DFT results

| formula | symmetry | theory | longitudinal speed of sound [km/s] | transverse speed of sound [km/s] | Debye temperature [K] | experiment |
|---|---|---|---|---|---|---|
| YCo3B2 | P6/mmm | revPBE | 7.07 | 4.10 | 607 | Debye temperature 573 K (calorimetric, specific heat) |
| spinel manganese thiochromite | - | vdW-DF3-opt2 | 5.77 | 2.98 | 381 | - |
| ZrSiS | P4/nmm | r2SCAN+D3 | 7.40 | 4.48 | 572 | - |
| type-II clathrate Na3Si17 | - | LAK | 8.23 | 4.86 | 590 | Debye temperature 575 K (type-II clathrate, calorimetric, heat capacity) |